According to GGA-PBEsol, rutile GeO2(001) surface in P42/mnm, tetragonal (7.2 Å thick film) has a γ_surf of 2.38 J/m2.